Calculated properties

1. alpha-Al2O3 (R-3c), Co on Al's site, charge -2, spin 1, about C3 symmetry, nucleus: O with 4 Al at 1.81 to 2.08 Å, 4.23 Å from the atom with the most spin, mean of 3 alike: DD-PBE0 on HSE06 geometries (remark: the sign means little, as η is near 1) ¹⁷O nuclear quadrupole coupling e²Qq/h 2.20 MHz